r2SCAN+rVV10 predicts that non-crystalline 72SnO2·28SiO2 (remark: a learned potential made the glass) has a density of 5.171 g/cm³, a Young's modulus of 93.8 GPa, a mean coordination of the cations of 5.20, a mean bond length of 1.966 Å and a formation energy of -2.02 eV/atom.